Crystal & Space group & System & Method & Result \\
\hline
Cu$_3$VO$_6$ & Cmc2$_1$, orthorhombic & - & r²SCAN+U+rVV10 & volume 12.2 Å³/atom \\
Cr$_3$GaC$_2$ & P6$_3$/mmc, hexagonal & spin-paired calculation & DFT (r2SCAN) & density 6.81 g/cm³; cohesive energy 4.67 eV/atom; states at Fermi level 1.044 per eV per atom \\